First-principles data

At the linear response in PBEsol level, Y3Ag2Al7 (space group R-3m) shows an electron-phonon coupling parameter λel-ph of 0.24.

At the linear response in r²SCAN level, CaTi₃Bi₄ (space group Fmmm) shows an electron-phonon coupling parameter λel-ph of 0.24.

According to linear response in PBEsol, 1T-TiSe2 (space group P-3m1) has an electron-phonon coupling parameter λel-ph of 0.51.

According to linear response in PBEsol, RhPo₂ (space group Pa-3) has an electron-phonon coupling parameter λel-ph of 0.72.

According to linear response in PBEsol, ThHfSn (space group P4/nmm) has an electron-phonon coupling parameter λel-ph of 0.31.

According to linear response in PBEsol, Ca₂Cu₂Ga (space group Immm) has an electron-phonon coupling parameter λel-ph of 0.30.

According to linear response in PBEsol, LiRh₆SiP₃ (space group P-6m2) has an electron-phonon coupling parameter λel-ph of 0.43.

At the linear response in PBEsol level, Zr₃Cd₂ (space group I4/mmm) shows an electron-phonon coupling parameter λel-ph of 0.47.